First-principles data

Formula  Case  Method  Remark  Ec − ε(0/2-) [eV]
oxygen interstitial (O_i) in low-density amorphous InGaZnO₄, density 5.53 g/cc  at a site where it rests at charge 0 as a peroxide ion, with O bonded to Zn at 1.89 Å, In at 2.10 Å, and O bonded to Ga at 1.88 Å, Zn at 2.13 Å  HSE06  a learned potential made the glass; not checked against measurements, and a related check on crystals missed; the RPA puts such levels lower in energy; one site in one model; includes a lasting rearrangement of the glass  0.86